Computed values

DFT-r2SCAN run on Zr2AgAl3 [R-3m] finished: volume = 17.9 Å³ per atom